PBE+D3(BJ) run on HfSnS2Se2 (space group Cm), sheet, 2 layers finished: cleaving energy = 0.37 J/m^2
PBEsol run on Ti2NbCo4Al5 (space group Pm) finished: N(E) within ~0.4 eV of E_F = 0.791 states/eV per atom, mixing energy relative to Ti3Co4Al5 and Nb3Co4Al5 in the Pm structure = 5.103 meV/atom
PET-OMat-S (machine-learned potential) run on rutile-type silica(1 0 0), film 8.5 angstroms in thickness finished: surface energy per unit area = 1.00 J/m^2 [measured: SiO2 (amorphous): mean surface energy = 0.259 J/m² (296 K, heat of solution)]
PBEsol run on ZrSnS2Te2, sheet finished: N(E) within ~0.4 eV of E_F = 0.293 states/eV per atom
r2SCAN run on HInO2 (space group Pmn21) finished: formation enthalpy = -1.60 eV/atom
PBE run on Nb2AsP (space group Imm2), neutral P-on-As antisite, under +2% of biaxial strain in the (001) plane ({001} on the underlying tetragonal axes), 36-atom cell finished: N(E) within ~0.4 eV of E_F = 0.294 states/eV per atom
r2SCAN run on ordered Zr0.4Ti0.6N (space group C2/m), neutral antisite Ti on the Zr sublattice, pure-element reservoirs, 30-atom supercell finished: formation enthalpy = 0.00 eV
PBE run on NbMo(0 1 0) (space group Cmmm), film 18.2 angstroms in thickness finished: N(E) within ~0.2 eV of E_F = 0.759 states/eV per atom
PBEsol run on Ni2CuAl3(0 1 0) (space group Cmmm), film 18.4 angstroms in thickness finished: N(E) within ~0.2 eV of E_F = 0.338 states/eV per atom
PBEsol0 run on ordered W0.5Mo0.5SeS (space group P3m1), Bi replacing S (site 2 of 4), 1/12 substitution finished: theoretical electronic gap between occupied and empty levels = 0.523 eV, total spin moment per cell = 1 μ_B, largest local spin magnetic moment μ_spin = 0.124 μ_B
mBJ run on Na3BN2 (space group P21/c), neutral interstitial B, cell size N_atoms = 24 finished: total spin moment per cell = 1 μ_B, largest local spin magnetic moment μ_spin = 0.182 μ_B
LDA run on ordered SnS1.5Se0.5 (space group Cm), 2D slab, 1 monolayer (remark: doubtful) finished: ionisation energy = 6.65 eV